Eu2SiO4 (Fddd)
functional: r²SCAN
total magnetic moment per atom: 2.00 μB/atom
experiment: Eu2SiO4 (orthorhombic, Pnma): saturation moment per atom 1.71 μB (powder, 0 K)

Zr3Si2 (P4/mbm)
functional: GGA-PBE
mean atomic volume: 18.7 Å³/atom

NiIn3 (P4/nmm), non-spin-polarized
functional: r²SCAN
G: 20 GPa
Young modulus: 55 GPa

Gd2Y3P4 (C2/m)
functional: r²SCAN
ΔE vs. competing phases: 11 meV/atom
cohesion energy: 5.41 eV/atom
total density of states (TDOS) at EF: 0.25 per eV per atom

LiMg6CrO8 (P4/mmm)
functional: a test of r²SCAN+U's magnetic order (no splitting calculated)
mean altermagnetic spin-splitting energy calculated with the HSE06 hybrid functional: 0.000 eV

TlCuZrTe3 (Cmcm)
functional: HSEsol
E_form: -0.70 eV/atom

Fe3CoB4 (Pmm2)
functional: r²SCAN
density: 7.06 g/cm3
ΔE vs. competing phases: 15 meV/atom
cohesion energy: 5.69 eV/atom
total density of states (TDOS) at EF: 0.44 per eV per atom

KTaS2 (P63/mmc)
functional: HSE
computed smallest valence-to-conduction band separation at the same k-point: 1.61 eV